clean surface of InGaZnO4 in the amorphous phase, C atom (bonded to 3 H and Al; one of 2 alike) of intact adsorbed AlMe2Cl, 0.86 nm⁻² coverage by r2SCAN ΔSCF on r2SCAN+rVV10 geometries (remark: its lab check passed, but had no case like this; one small patch, and a learned potential made the glass; at best metastable, as a reacted form is lower) → BE(C 1s) relative to E_vac of the surface prior to adsorption (single-line experimental calibration) 289.00 eV
methyl-terminated amorphous SiO2 with residual OH (2.8 Si-CH3 and 1.4 OH per nm²), a model of SiOCH, MoCl5 adsorbed on a full inhibitor layer of bis(dimethylamino)dimethylsilane (bound by SiMe2(NMe2)2 + H* → SiC4H12N* + C2H7N; 0.7 per nm²), 1.45 nm² surface unit cell by transition-state theory on HSE06-D3(BJ)//r2SCAN+rVV10 (remark: not checked against measurements; its electronic state is in doubt; one patch of a glass that a learned potential made; the adsorbed precursor is ionized, so this holds only at about one per cell; the slab may have a lower form; with estimated vibrations) → Arrhenius activation energy for molecular desorption (400 °C) 0.79 eV, log10 of the molecular desorption rate constant in s⁻¹ at 250 °C 8.9, log10 of the molecular desorption rate constant in s⁻¹ at 400 °C 10.7, log10 of the molecular desorption rate constant in s⁻¹ at 550 °C 11.7